Within PBEsol at r2SCAN's lattice, Al_La in hexagonal La2O3 (P-3m1) (q = -1, point group Cs, approximately C_3v) is found to have a mean Al–O distance (defect Al to 4 O neighbours) of 1.807 Å.